Simulation summary

Crystal  System  Functional  Remark  net IAO charge on the outer-sphere waters [e]
aqueous [Ru(C10H8N2)(H2O)4]³⁺  octahedral, doublet, ligand bound by 2 ring N; ligand, in any protonation state: 2,2′-bipyridine  ωB97M-V/SMD//B3LYP-D4 with 12 explicit outer waters  -  0.70
water-solvated [TiO(H3SiO4)2(H2O)2] complex  square pyramidal, singlet, ligand bound by 2 O, protonated at O ×6; ligand, in any protonation state: silicate  ωB97M-V/SMD//B3LYP-D4 with 12 explicit outer waters  -  0.30
[YF2(H2O)6]⁺ cation in water  spin singlet, dodecahedral coordination  ωB97M-V/SMD//B3LYP-D4 with 12 explicit outer waters  -  0.31
[RuF(OH)5]²⁻ in aqueous solution  S = 1 state in an octahedral environment  ωB97M-V/SMD//B3LYP-D4 with 12 explicit outer waters  a species may have a lower form  -0.70